Compound	System	Theory	Remark	Core-level In 3d5/2 binding-energy shift (relative to the substrate's own line) [eV]	Initial-state part of the In 3d5/2 shift (relative to the substrate's own line) [eV]	Final-state (screening) part of the In 3d5/2 shift (relative to the substrate's own line) [eV]
clean bixbyite In$_{2}$O$_{3}$(111) surface	surface In atom (bonded to 5 O, and to Cl of the adsorbate; 0.8 Å below the adsorbate-free surface's top heavy atom; one of 2 alike) beside reacted SiHCl3 (split into Cl2HSi (on O) and Cl (on In)), at a coverage of 0.56/nm²	r2SCAN ΔSCF on r2SCAN+rVV10 geometries	its lab check passed, but had no case like this; other products may be lower	-0.02	-0.14	0.12